Calculated properties

formula	symmetry	case	method	remark	result
Li6SiWS8	P-42m, No. 111	neutral V_S defect (4-fold site), 32-atom supercell	r2SCAN+D3(BJ)	doubtful: the average over energy may be far from the value at the Fermi level itself, and can even change the other way	density of states within about 0.4 eV of the Fermi level 0.275 states/eV per atom
CsCo2As2	I4/mmm, No. 139	-	optB88-vdW	-	density of states within about 0.4 eV of the Fermi level 0.581 states/eV per atom
TiTaSi4	F222, No. 22	neutral Ta_Ti defect, 36-atom supercell	r2SCAN	-	density of states within about 0.4 eV of the Fermi level 0.275 states/eV per atom
Cd3ZnO4	Pmmm, No. 47	-	r2SCAN	-	density of states within about 0.4 eV of the Fermi level 0.020 states/eV per atom
Zr3Ta4C7	C2/m	P substituting for C (next to 6 Ta), 14.3% P	rev-vdW-DF2	-	density of states within about 0.4 eV of the Fermi level 0.309 states/eV per atom
Ti2MoCN2	P-6m2, No. 187	S_N defect, 1 of 8 replaced	LDA	-	density of states within about 0.4 eV of the Fermi level 0.557 states/eV per atom
HfTiN2	P1, No. 1	neutral V_Hf defect (site 3 of 3), 24-atom supercell	r2SCAN	-	density of states within about 0.4 eV of the Fermi level 0.330 states/eV per atom
BaRuNiAs2	I-4m2, No. 119	-	r2SCAN	-	density of states within about 0.4 eV of the Fermi level 0.724 states/eV per atom
HfTiC2	R-3m, No. 166	Ag_Ti defect, 1 of 7 replaced	LDA	-	density of states within about 0.4 eV of the Fermi level 0.221 states/eV per atom
B2 AlRh	-	Pt_Rh defect, Pt doping level: 6.25%	PBEsol	doubtful	density of states within about 0.4 eV of the Fermi level 0.342 states/eV per atom
Ga2Al3	C2/m, No. 12	Zn_Ga defect, 1 of 12 replaced	PBE	doubtful	density of states within about 0.4 eV of the Fermi level 0.371 states/eV per atom
TiMo2TaS8	Pmm2, No. 25	neutral S_Mo defect (site 1 of 2), 24-atom supercell	r2SCAN+D3(BJ)	-	density of states within about 0.4 eV of the Fermi level 0.428 states/eV per atom
Hf3CN2	P-3m1, No. 164	Pb_Hf defect (site 2 of 3), Pb doping level: 5.56%	PBE	-	density of states within about 0.4 eV of the Fermi level 0.252 states/eV per atom
Pb3C2Ge	P3m1, No. 156	B_C defect (site 2 of 2), B doping level: 12.5%	r2SCAN+rVV10	-	density of states within about 0.4 eV of the Fermi level 0.177 states/eV per atom
FeCoPtNi	Pmmm, No. 47	Ag_Co defect, 1 of 8 replaced	PBEsol	-	density of states within about 0.4 eV of the Fermi level 0.807 states/eV per atom; spin polarisation near the Fermi level -42.15 %; net spin moment of the cell 43.36 μB; largest spin moment on one atom 2.902 μB
Hf3TiCN3	R3m, No. 160	B_N defect (site 1 of 3), B doping level: 16.7%	BLYP	-	density of states within about 0.4 eV of the Fermi level 0.308 states/eV per atom
MnPtSb	F-43m, No. 216	neutral Sb_Mn defect, 24-atom supercell	PBE	doubtful	density of states within about 0.4 eV of the Fermi level 0.308 states/eV per atom; spin polarisation near the Fermi level 46.09 %
Ir2ZnSi2	P-3m1, No. 164	Ge_Si defect, Ge doping level: 25%	PBEsol	-	density of states within about 0.4 eV of the Fermi level 0.347 states/eV per atom
Cr2Ru2N	P4/mmm, No. 123	-	PBE	doubtful	density of states within about 0.4 eV of the Fermi level 1.109 states/eV per atom
SrRuO3	Cmcm, No. 63	-	PBE	-	density of states within about 0.4 eV of the Fermi level 0.695 states/eV per atom
In5GaAs6	Amm2, No. 38	neutral V_In defect (next to 6 As), 24-atom supercell	revPBE	-	density of states within about 0.4 eV of the Fermi level 0.334 states/eV per atom
InAlAsSb	P3m1	Ge substituting for Sb, 1 in 9	PBEsol	-	density of states within about 0.4 eV of the Fermi level 0.106 states/eV per atom
TiHf2NbO8	C2/m, No. 12	-	LDA	doubtful	density of states within about 0.4 eV of the Fermi level 0.341 states/eV per atom
PtNi3Si4	Pm, No. 6	neutral Si_Ni defect (site 2 of 3), 32-atom supercell	PBEsol	-	density of states within about 0.4 eV of the Fermi level 0.317 states/eV per atom